Computed values

amorphous HfOF2, reaction Hf* + 4 F* + H2(g) → Hf vacancy + HfHF3(g) + HF(g) at a top Hf atom (originally bonded to 6 F), 1.39 nm² cell
functional: rev-vdW-DF2//r2SCAN+rVV10
remark: r2SCAN+rVV10 missed its lab check on which materials etch; one site of one small amorphous model
energy of the overall reaction per atom removed: 4.33 eV

gaseous IrCl3, name: iridium trichloride
functional: G0W0@ωB97X-D3(BJ)//ωB97X-D3(BJ)
remark: not checked against measurements
BE of occupied level 13 (levels counted from the highest, degeneracies grouped): 13.4 eV
BE of occupied level 14 (levels counted from the highest, degeneracies grouped): 14.1 eV
BE of occupied level 15 (levels counted from the highest, degeneracies grouped): 14.2 eV
BE of occupied level 16 (levels counted from the highest, degeneracies grouped): 14.6 eV
BE of occupied level 17 (levels counted from the highest, degeneracies grouped): 15.3 eV
BE of occupied level 18 (levels counted from the highest, degeneracies grouped): 15.4 eV

InAs, Pb atom occupying an In lattice site (Pb_In), charge +1, no free-carrier scattering, 1e20 defects/cm³, 300 K, relaxation-time approximation
functional: r2SCAN + T-matrix and Boltzmann transport
remark: this method missed its lab check on dopants that give free carriers; the defect's scattering is probably a little low; the host's gap nearly or wholly closes in this functional
phonon frequency at 50% cumulative lattice thermal conductivity: 0.97 THz
mean free path below which phonons carry 50% of the heat: 350 nm

free-standing Hf0.5Zr0.5O2 slab (parent phase: monoclinic P21/c, orientation: (110), cation layers: 8), Hf and Zr in alternate planes, with 1 × (3 O replaced by 2 N) on each face per 38 Å² cell
functional: HSE06 on r2SCAN+rVV10 geometries
remark: not checked against measurements
E_surf (mean of both faces, relative to the crystal and free NH3 and H2O at 0 K): 3.32 J/m^2
E_form referenced to monoclinic P21/c bulk and free molecular NH3 and H2O at 0 K: 989.9 meV per cation
ΔE_bulk of the parent phase relative to the m-phase (P21/c): 0.1 meV per cation
energy of the substituted film plus released H2O minus that of the bare film plus consumed NH3, per 3 O replaced by 2 N: 4.487 eV
abs(E_vac(top face) − E_vac(bottom face)): 0.33 eV
IP − IP_bare (each from the bulk valence band edge and averaged over both faces): -0.20 eV

MgAl2O4 (space group Fd-3m), spinel structure, in shear on (111) along [1-10], other stresses relaxed
functional: r2SCAN
remark: past the first instability in r2SCAN
strain energy at 28% shear strain: 140.1 meV/atom
strain energy at 31.5% shear strain: 170.6 meV/atom
strain energy at 35% shear strain: 204.3 meV/atom
strain energy at 38.5% shear strain: 240.0 meV/atom
strain energy at 42% shear strain: 276.2 meV/atom
strain energy at 43.8% shear strain: 294.0 meV/atom

rutile SnO2(110), hydroxylated with 4.7 terminal OH/nm² and 4.7 bridging OH/nm², reaction O-InCl2* + H2O → O-InCl(OH)* + HCl (co-reactant's ligand exchange; following O-H* + InCl3 → O-InCl2* + HCl; the grafted In is bonded to one O and one OH of the surface), 1.29 nm² cell
functional: ωB97M-V//r2SCAN+rVV10
remark: r2SCAN+rVV10 missed its lab check on barriers; other bonds change too; sensitive to the slab's thickness
overall kinetic barrier for reaction and desorption (largest cumulative climb between any state and a later one): 1.59 eV

reaction SiH3* → SiH2* + H* on Si-terminated IrSi(011) (axes b < a < c) precovered with 15.3 Si per nm², 1.57 nm² cell
functional: harmonic transition-state theory on rev-vdW-DF2
remark: this method missed its lab check on clean surfaces' barriers; the surface itself rearranges; the layer is metastable
300 °C reverse rate constant per site at unit coverages, log10(k/s⁻¹): 1.1

the aqueous cleavage of the Si-N bond of Si(NH2)(OH)2-NH2 (a cluster model of silicon nitride) by HO2⁻ (keeping its O-O bond), 3 further explicit waters, etchant at 1 mol/L, an alternative to the lowest path found, associative path
functional: PBE0-D3(BJ)/SMD//B3LYP-D4
remark: this method missed its lab check; ωB97M-V's Si-N barriers are far below those from measured etch rates
Δ‡G at 25 °C (greatest increase from the reactants or any preceding local minimum): 37.8 kJ/mol

Ga-Zn-O in the amorphous phase (Ga:Zn at. ratio 1:5), O atom (bonded to 3 Zn at 1.89 to 1.91 Å), defect-free, quenched sample 3
functional: r2SCAN
remark: such values missed their lab check; a learned potential made the glass
NQCC C_Q for ¹⁷O: 4.74 MHz
EFG tensor asymmetry: 0.32

thermal ALD Rh on Rh(100), pulse sequence [RhCl(CO)2]2 → O3, doses: 10 Pa for 2 s then 100 Pa for 10 s, with 5 s purges
functional: a mean-field microkinetic model on rev-vdW-DF2 (worse than guessing on published processes)
remark: this model missed its lab check; the model has no sink for the precursor's carbon, so any that stays limits growth; saturation is unsure, as dense layers rebuild the surface; by-products leave only because the model's crowding weakens their binding; unlimited, CVD-like growth from an endless supply of gas
net Rh deposition per ALD cycle at 300 °C: 85 atoms/nm²
net Rh deposition per ALD cycle at 400 °C: 2600 atoms/nm²

amorphous-phase Ga2O3, Ga atom (bonded to 4 O; 3.20 Å from the defect) at interstitial H (charge +1; as a hydroxyl; nearest metals Ga at 2.5 Å, Ga at 2.5 Å, Ga at 2.8 Å, Ga at 2.9 Å and Ga at 3.2 Å)
functional: LAK on r2SCAN geometries
remark: such values missed their lab check; a learned potential made the glass; includes a lasting rearrangement of the glass
nuclear quadrupole coupling constant C_Q of ⁷¹Ga: -13.6 MHz

GaAlAs2:Si (P-4m2, [Si] = 6.8×10²⁰ cm⁻³, 6.25% of Ga sites), ordered alloy, periodic array of neutral dopants, at the undoped r2SCAN lattice, no spin-orbit coupling
functional: LAK on r2SCAN geometries
remark: not checked against measurements; the sampled k-points may miss some valleys
Fermi level position above the CBM (pristine host, same electron density, compensating jellium): 0.388 eV

a-Si2N2O with coverages of 1.7 nm⁻² for NH2, 3.4 nm⁻² for OH and 3.4 nm⁻² for NH, etch step (*N)(*O)2Si(NH2) + HF(g) → (*O)2SiF(NH2) + *NH (HF breaking the Si-N back bond, with a neighbouring group of the surface as the proton's relay), at the Si that starts bonded to O at 1.63, O at 1.64, N at 1.71 and N at 1.72 Å, whose 1.72 Å bond breaks, 1.18 nm² cell
functional: HSE06-D3(BJ)//r2SCAN+rVV10
remark: not checked against measurements; one patch of a glass that a learned potential made; one site of one small amorphous model; the surface is metastable, as it has a lower form
E_ads = E(surface + reactant) − E(surface) − E(reactant): -0.92 eV
reaction energy E_rxn of product formation at the best site located, referenced to infinitely separated reactants: -0.52 eV

cubic CaF2, complex of interstitial F and the H interstitial (F_i–H_i), charge 0, C3v symmetry
functional: HSE06 at r2SCAN's lattice
H...F separation between the hydrogen of the defect and the closest acceptor it points towards: 1.323 angstrom
bond length r(F–H) in the defect centre: 0.987 angstrom

GaAs (space group F-43m, #216), Ga-core undissociated 60° dislocation with Si on the As site,, Burgers vector 1/2⟨110⟩, line along ⟨110⟩, glide plane (111), core structure: glide set, with a 5/7 ring and a single period, one defect per 16.0 Å of line
functional: r2SCAN
distance between Si and its closest neighboring atom at the core, charge -1: 2.39 angstrom
Löwdin atomic charge of Si at the dislocation core (defect charge state -1): -0.05 e
distance r from the core center, most stable site, charge state -1: 3.4 angstrom
excess Voronoi cell volume in the defect-free core at its preferred segregation site (charge state -1): 15.2 %

Ge-O bond breaking by acid hydrolysis (H3O⁺, aqueous) in the Ge(OH)3-OGe(OH)3 cluster model of GeO2, 2 further explicit waters, etchant at 1 mol/L, associative path
functional: LC-ωPBE-D3(BJ)/SMD//B3LYP-D4
remark: this method missed its lab check; in ωB97M-V/SMD it lies below a neighboring minimum, so is no barrier from that side; probably too high, as the hydronium must stay beside the bond
Gibbs free energy of the second transition state (H transfer) relative to the separated reactants at 25 °C: 46.3 kJ/mol
Gibbs energy of the third activated complex (breaking of the Ge-O bond and transfer of H) minus that of the separated reactants at 25 °C: 41.1 kJ/mol